Task: estimate the DFT-r2SCAN result for Sc2TiAl9 (space group P4/mmm).
Answer: calculated VBM–CBM gap 0.00 eV